Computed values

We ran DFT (LDA) on MgCd2S3 in Immm (remark: doubtful: it includes the strain energy of another functional's geometry) and found that its formation energy is -0.91 eV per atom.
When Y$_2$Ga$_2$AlAs$_5$ in R3m, rhombohedral is calculated with DFT-PBEsol, the formation energy is -0.49 eV per atom.